First-principles data

We ran PBEsol on ZnGeS3 (R-3) (remark: doubtful: it relaxed to a cell whose proportions differ from the given one's by over 8%) and found that its calculated bandgap is 0.89 eV.
When MgMnW2O8 (P2) (moments aligned in the same direction) is calculated with HSE06, the calculated bandgap is 2.61 eV.